[GGA-PBEsol] Ga2SeTe2 [Cc], (010) surface, 10.5 Å film: ionization potential = 5.06 eV
[HSE06] ScKSe2, slab cut parallel to the (11-20) plane, thickness t ≈ 14 Å (ordered-cell indices), Ag substitution at the outermost K sites: ionization potential = 5.89 eV
[GGA-PBEsol] ZnCaSbH(11-20) surface [#160], 6.4 Å thick film: ionization potential = 4.30 eV
[rev-vdW-DF2+SOC] rhombohedral CrCl3 [R-3], sheet, 1 layer: ionization potential = 6.76 eV
[GGA-PBEsol] CeCs2I6(111) surface [#225], 6.8 Å thick film: ionization potential = 5.89 eV
[r²SCAN+D3(BJ)] TiZr3S8 [#166], freestanding sheet, 1-layer-thick film: ionization potential = 6.63 eV
[HSE06] MgZn5O6 [C2/m], (100) surface, 6.4 Å film: ionization potential = 5.82 eV
[MS2] CsRbPtC2 [P3m1], (11-20) surface, 11.0 Å film: ionization potential = 1.88 eV
[GGA-PBEsol] Ag2ClBr(010) surface [#42], 11.8 Å thick film: ionization potential = 6.04 eV
[MS0] Pb4S3Se(010) surface [#59], 9.0 Å thick film: ionization potential = 4.54 eV
[GGA-PBEsol] CdSnWO6 [P42nm], (100) surface, 7.3 Å film: ionization potential = 7.45 eV
[HSE06] SiTe2, neutral Si vacancy in a sheet, 24-atom cell: ionization potential = 5.46 eV